SevenNet-0+D3(BJ) (machine-learned potential) run on Sc2Pd (Fd-3m, no. 227) finished: energy of formation = -0.70 eV/atom
r2SCAN+rVV10 run on Fe2Co2Ge (R-3m, no. 166) (remark: doubtful: it includes the strain energy of another functional's geometry) finished: energy of formation = -0.16 eV/atom
DFT-HSE06 run on K2Li4SbAs (Pmm2, no. 25) finished: energy of formation = -0.66 eV/atom
MACE-MPA-0 (machine-learned potential) run on Au2SiO3 (Cc, no. 9) finished: energy of formation = -1.26 eV/atom